r2SCAN gives Co5Zn (P-62m) a plasma frequency of 6.17 eV, a r.m.s. Fermi speed of 5.15 ×10⁵ m/s, an interconnect figure of merit ρλ of 9.23 ×10⁻¹⁶ Ω m², a ħω_p,min of 6.02 eV, a maximum plasma energy ħω_p of 6.24 eV and a ρλ product along the best axis of 8.54 ×10⁻¹⁶ Ω m².

r2SCAN gives YScZn4 (P6/mmm) a plasma frequency of 4.65 eV, a r.m.s. Fermi speed of 5.65 ×10⁵ m/s, an interconnect figure of merit ρλ of 13.6 ×10⁻¹⁶ Ω m², a ħω_p,min of 4.60 eV, a maximum plasma energy ħω_p of 4.67 eV and a ρλ product along the best axis of 12.3 ×10⁻¹⁶ Ω m².

r2SCAN+U gives CrP2O7 (C2) a plasma frequency of 0.47 eV, a r.m.s. Fermi speed of 1.15 ×10⁵ m/s, an interconnect figure of merit ρλ of 268 ×10⁻¹⁶ Ω m², a ħω_p,min of 0.44 eV, a maximum plasma energy ħω_p of 0.51 eV and a ρλ product along the best axis of 231 ×10⁻¹⁶ Ω m².

r2SCAN predicts that SrAu6Al (R-3m) has a plasma frequency of 4.55 eV, a r.m.s. Fermi speed of 9.36 ×10⁵ m/s, an interconnect figure of merit ρλ of 23.4 ×10⁻¹⁶ Ω m², a ħω_p,min of 2.24 eV, a maximum plasma energy ħω_p of 5.34 eV and a ρλ product along the best axis of 17.1 ×10⁻¹⁶ Ω m².

r2SCAN gives Ti5Ta (Cm) a plasma frequency of 2.37 eV, a r.m.s. Fermi speed of 1.92 ×10⁵ m/s, an interconnect figure of merit ρλ of 18.3 ×10⁻¹⁶ Ω m², a ħω_p,min of 2.08 eV, a maximum plasma energy ħω_p of 2.58 eV and a ρλ product along the best axis of 16.1 ×10⁻¹⁶ Ω m².

r2SCAN predicts that SrPd9Ge3 (C2/m) has a plasma frequency of 3.43 eV, a r.m.s. Fermi speed of 4.01 ×10⁵ m/s, an interconnect figure of merit ρλ of 18.5 ×10⁻¹⁶ Ω m², a ħω_p,min of 2.92 eV, a maximum plasma energy ħω_p of 3.79 eV and a ρλ product along the best axis of 16.6 ×10⁻¹⁶ Ω m².

r2SCAN predicts that Ag9Ge2O8I (C2/m) has a plasma frequency of 0.49 eV, a r.m.s. Fermi speed of 1.93 ×10⁵ m/s, an interconnect figure of merit ρλ of 492 ×10⁻¹⁶ Ω m², a ħω_p,min of 0.43 eV, a maximum plasma energy ħω_p of 0.52 eV and a ρλ product along the best axis of 404 ×10⁻¹⁶ Ω m².

r2SCAN predicts that TiTaGaC (P63mc) has a plasma frequency of 3.71 eV, a r.m.s. Fermi speed of 5.17 ×10⁵ m/s, an interconnect figure of merit ρλ of 19.7 ×10⁻¹⁶ Ω m², a ħω_p,min of 3.63 eV, a maximum plasma energy ħω_p of 3.86 eV and a ρλ product along the best axis of 16.8 ×10⁻¹⁶ Ω m².